[r2SCAN+rVV10] Tl2HfCl6 (space group Fm-3m): share of Tl s in the valence edge = 10 %
[r2SCAN+rVV10] KNa2TlBr4 (space group R-3m): share of Tl s in the valence edge = 25 %
[DFT-r2SCAN] rhombohedral TlAsO3 (space group R-3): share of Tl s in the valence edge = 51 %
[r2SCAN+rVV10] Tl3TaSe4 (space group I-43m): share of Tl s in the valence edge = 16 %
[r2SCAN+rVV10] Tl2OsCl6 (space group I4/mmm): share of Tl s in the valence edge = 3 %
[r2SCAN+rVV10] tetragonal TlNa4Cl5 (space group I4/m): share of Tl s in the valence edge = 40 %